DFT results

We ran r2SCAN meta-GGA on CaZrTiIr2 [I-4m2] and found that its imaginary part of the interband dielectric function at 3 eV is 11 and its imaginary part of the interband dielectric function at 5 eV is 13.

When Y2PtAl [P21/m, No. 11] is calculated with r2SCAN meta-GGA, the imaginary part of the interband dielectric function at 3 eV is 5.8 and the imaginary part of the interband dielectric function at 5 eV is 7.2.

We ran r2SCAN meta-GGA on Na2PdAuIn4 [Amm2, No. 38] and found that its imaginary part of the interband dielectric function at 0.5 eV is 75, its imaginary part of the interband dielectric function at 0.75 eV is 43, its imaginary part of the interband dielectric function at 1 eV is 34, its imaginary part of the interband dielectric function at 1.25 eV is 29, its imaginary part of the interband dielectric function at 1.5 eV is 25 and its imaginary part of the interband dielectric function at 2 eV is 18.

When Sr2Mg2Au [C2/c, No. 15] is calculated with r2SCAN meta-GGA, the imaginary part of the interband dielectric function at 3 eV is 4.5 and the imaginary part of the interband dielectric function at 5 eV is 3.1.